TASK predicts that oxygen vacancy near the a-ZrO$_2$/a-Al$_2$O$_3$ interface (mixed Al/Zr coordination (1 Al, 2 Zr), 0.3 Å inside a-Al$_2$O$_3$ from interface 2) (remark: one site in one model; one charge is only metastable; the defect moves or rebonds away from this site; not converged with the cell's size; a lower structure may be missing; the same calculation in HSE06 missed its lab check) has an E(+2/+1) − E$_V$, with E$_V$ of amorphous ZrO$_2$ of 5.69 eV.